Within r2SCAN, Ru4Co3Ir5 (space group C2) (remark: doubtful: the cells may be in different spin or electronic states, so their differences needn't come from the stated change) is found to have an energy of mixing from RuCo2 and RuIr2 in the Immm structure of -44.20 meV/atom.